Computed values

We ran PET-OMat-S (machine-learned potential) on Sc4FeCo3 (space group I4/mmm) and found that its compression modulus is 112 GPa.
We ran GGA-PBEsol on Pd2P (space group Cmc21) and found that its compression modulus is 166 GPa.
When Sc3Ru3BP2 (space group P-62m) is calculated with GGA-PBEsol, the compression modulus is 191 GPa.
When In3PAs2 (space group Pm) is calculated with GGA-PBEsol, the compression modulus is 58 GPa.
When W3SeO12 (space group C2) is calculated with MACE-MPA-0 (machine-learned potential), the compression modulus is 121 GPa.
We ran GGA-PBEsol on Rh2SrAs2 (space group P21/c) and found that its compression modulus is 79 GPa.
We ran GGA-PBEsol on BiAsS3 (space group Pnma) and found that its compression modulus is 33 GPa.
When Tl2LaNaI6 (space group R3) is calculated with Hartree-Fock, the compression modulus is 8 GPa.